Simulation summary

Calculations on a Ti vacancy in a stack of amorphous HfO2 between TiN(001) electrodes (N = 8.6×10¹³ cm⁻², inside the electrode at 4.2 Å from interface 1, first shell of 6 N) with LAK (remark: one site in one model; only its sign was checked against measurements) yield a ΔΦB,n (> 0 when the effective work function increases) of -0.01 eV.